Computed values

* Sn$_{4}$Ge$_{4}$Te$_{9}$S$_{3}$ in P1: rVV10 ΔE$_{mix}$ vs. P21/c SnGeS$_{3}$ and P21/c SnGeTe$_{3}$ 12.06 meV/atom